Calculated properties

ABC-type thermal ALD of W on W(110) (A = WCl5, B = CH3CH2I, C = H2), doses: 10 Pa for 2 s then 100 Pa for 10 s then 100 Pa for 10 s, with 5 s purges by a mean-field microkinetic model on RPBE//rev-vdW-DF2 (worse than guessing on published processes) (remark: this model missed its lab check; depends on steps whose barriers are unknown; etching, with solid WC favoured; that may be false, as this functional puts deposition too far uphill; not yet steady; etching may be this functional's error) -> net areal density of W atoms added per cycle at 400 °C -0.20 atoms/nm²